amorphous-phase InGaZnO4, Ga atom (bonded to 5 O at 1.84 to 2.08 Å), pristine structure from quench run 6 by DFT (r2SCAN) (remark: such values missed their lab check; a learned potential made the glass) → gallium-71 quadrupolar coupling C_Q 13.8 MHz, asymmetry η_Q of the quadrupole coupling tensor 0.51